First-principles data

We ran PBEsol+D3(BJ) on C2Si3Sn in P321, #150 and found that its energy of mixing from SiSn and SiC in the P-6m2 structure is 163.1 meV/atom.